{"formula": "InGaN2", "sg": "P-4m2", "case": "-3% biaxial strain in the (001) plane, other dimensions held", "xc": "DFT-PBEsol", "strain energy per atom [meV/atom]": 28.56, "average in-plane normal stress (+ tensile, − compressive) [GPa]": -11.85}
{"formula": "InAlO3", "sg": "R3m", "case": "(11-20) plane strained biaxially by -1%", "xc": "MACE-MPA-0 (machine-learned potential)", "strain energy per atom [meV/atom]": 1.989, "average in-plane normal stress (+ tensile, − compressive) [GPa]": -2.837}
{"formula": "Bi2Te2S", "case": "ultrathin sheet, uniaxially strained by +3.6% along a shortest lattice vector, transverse dimensions unchanged", "xc": "DFT-PBE", "strain energy per atom [meV/atom]": 7.210, "2D uniaxial stress σ (positive in tension) [N/m]": 2.098}
{"formula": "HfSnSe4", "case": "sheet, -1% biaxial strain in its plane", "xc": "CHGNet 0.3.0 (machine-learned potential)", "strain energy per atom [meV/atom]": 0.649, "mean in-plane stress (σxx + σyy)/2 (negative in compression) [N/m]": -0.274}
{"formula": "MgZnPI", "sg": "P3m1", "case": "(0001) plane strained biaxially by -0.8%", "xc": "DFT-PBEsol", "strain energy per atom [meV/atom]": 1.214, "average in-plane normal stress (+ tensile, − compressive) [GPa]": -0.814}
{"formula": "In2AlP2Sb", "sg": "Imm2", "case": "(001) plane strained biaxially by -3%", "xc": "MACE-MPA-0 (machine-learned potential)", "strain energy per atom [meV/atom]": 12.13, "average in-plane normal stress (+ tensile, − compressive) [GPa]": -2.453}
{"formula": "W2MoSi6", "sg": "Fmmm", "case": "+0.75% axial strain in the [001] direction", "xc": "DFT-PBEsol", "strain energy per atom [meV/atom]": 1.123, "uniaxial tensile stress (negative in compression) [GPa]": 3.534}
{"formula": "Pt2Ni2SiGe3", "sg": "Pm", "case": "+1% axial strain in the [001] direction", "xc": "MACE-MPA-0 (machine-learned potential)", "strain energy per atom [meV/atom]": 0.435, "uniaxial tensile stress (negative in compression) [GPa]": 0.924}
{"formula": "In3GaAl2Sb6", "sg": "P3m1", "case": "-0.5% biaxial strain in the (11-20) plane", "xc": "PET-OMat-S (machine-learned potential)", "strain energy per atom [meV/atom]": 0.435, "average in-plane normal stress (+ tensile, − compressive) [GPa]": -0.418}
{"formula": "ZnHgTe2", "sg": "R3m", "case": "(0001) plane strained biaxially by -2%", "xc": "r²SCAN+SOC", "strain energy per atom [meV/atom]": 6.681, "average in-plane normal stress (+ tensile, − compressive) [GPa]": -1.725}
{"formula": "Zr3TiN4", "sg": "Pmmm", "case": "(010) plane strained biaxially by +1.6%", "xc": "PET-OMAD-S (machine-learned potential)", "strain energy per atom [meV/atom]": 9.981, "average in-plane normal stress (+ tensile, − compressive) [GPa]": 8.569}
{"formula": "Ti2S3O", "sg": "Amm2", "case": "+0.8% axial strain in the [010] direction", "xc": "DFT (LDA)", "remark": "doubtful: it includes the strain energy of another functional's geometry", "strain energy per atom [meV/atom]": 2.171}
{"formula": "Si5C4Ge", "sg": "I-4", "case": "under biaxial strain of +1% in the (001) plane, other dimensions fixed", "xc": "rev-vdW-DF2", "strain energy per atom [meV/atom]": 2.981, "average in-plane normal stress (+ tensile, − compressive) [GPa]": 3.832}
{"formula": "Hf2GeSiO8", "sg": "I-4", "case": "(110) plane strained biaxially by -1.2%", "xc": "DFT-PBEsol", "strain energy per atom [meV/atom]": 3.773, "average in-plane normal stress (+ tensile, − compressive) [GPa]": -4.761}
{"formula": "silica", "sg": "P6222", "case": "-3.6% strain along [1-100], no Poisson relaxation", "xc": "non-SCC DFTB (tight binding)", "strain energy per atom [meV/atom]": 10.79, "uniaxial tensile stress (negative in compression) [GPa]": -7.347}
{"formula": "carbon", "case": "ultrathin sheet, +1% in-plane uniaxial strain perpendicular to the shortest lattice vector, other dimensions fixed", "xc": "DFT (LDA)", "remark": "doubtful: the k-mesh, or the interpolation on it, may be too coarse", "strain energy per atom [meV/atom]": 2.266, "2D uniaxial stress σ (positive in tension) [N/m]": 3.172}
{"formula": "Mg4SeTe3", "sg": "P3m1", "case": "(0001) plane strained biaxially by -1%", "xc": "SevenNet-l3i5 (machine-learned potential)", "strain energy per atom [meV/atom]": 1.314, "average in-plane normal stress (+ tensile, − compressive) [GPa]": -0.659}
{"formula": "Ga3AlN4", "sg": "P-43m", "case": "-0.5% uniaxial strain along [111]", "xc": "GFN1-xTB (tight binding)", "strain energy per atom [meV/atom]": 0.165, "uniaxial tensile stress (negative in compression) [GPa]": -0.845}
{"formula": "MgZn4S5", "sg": "R3m", "case": "-2.4% axial strain in the [11-20] direction", "xc": "DFT-PBEsol", "strain energy per atom [meV/atom]": 3.282, "uniaxial tensile stress (negative in compression) [GPa]": -2.113}
{"formula": "antiperovskite Na3OCl", "case": "(001) plane strained biaxially by +1%", "xc": "MACE-MPA-0+D3(BJ) (machine-learned potential)", "strain energy per atom [meV/atom]": 0.833, "average in-plane normal stress (+ tensile, − compressive) [GPa]": 0.711}
{"formula": "InGa4AlP6", "sg": "R3", "case": "(0001) plane strained biaxially by +2%", "xc": "MACE-MPA-0 (machine-learned potential)", "strain energy per atom [meV/atom]": 8.786, "average in-plane normal stress (+ tensile, − compressive) [GPa]": 3.118}
{"formula": "8H-silicon carbide", "sg": "P63mc", "case": "-0.8% axial strain in the [1-100] direction", "xc": "Tersoff (force field)", "strain energy per atom [meV/atom]": 1.024, "uniaxial tensile stress (negative in compression) [GPa]": -4.063}
{"formula": "ZrPtS4", "sg": "C2/m", "case": "(100) plane strained biaxially by -1.5%", "xc": "PBE+D3(BJ)", "strain energy per atom [meV/atom]": 4.159, "average in-plane normal stress (+ tensile, − compressive) [GPa]": -2.181}
{"formula": "InAl2N3", "sg": "Cm", "case": "+1.6% biaxial strain in the (100) plane, other dimensions held", "xc": "PET-OMat-S+D3(BJ) (machine-learned potential)", "strain energy per atom [meV/atom]": 7.477, "average in-plane normal stress (+ tensile, − compressive) [GPa]": 6.016}